Simulation summary

When orthorhombic Mg₈SbAs₃N₂ (Amm2, orthorhombic) is calculated with HSE06 hybrid DFT (remark: doubtful: it includes the strain energy of another functional's geometry), the mixing enthalpy with respect to I4/mmm Mg₄Sb₂N and I4/mmm Mg₄As₂N is 12.37 meV atom⁻¹.